Calculated properties

Compound; Case; Method; Remark; Stable charge state at the VBM of Al₀.₂₅Ga₀.₇₅N [e]; Lowest-energy charge state with the Fermi level at the Al₀.₂₅Ga₀.₇₅N CBM [e]
threefold-coordinated N with a dangling bond (bonded to two Al and one Ga) near Si₃N₄/Al₀.₂₅Ga₀.₇₅N interfaces on polar Al₀.₂₅Ga₀.₇₅N faces; 1.0 Å into the Al0.25Ga0.75N from interface 2, the N face, (000-1), of Al0.25Ga0.75N against Si3N4; HSE06; "one site in one model; shallow levels aren't counted"; 0.00; -1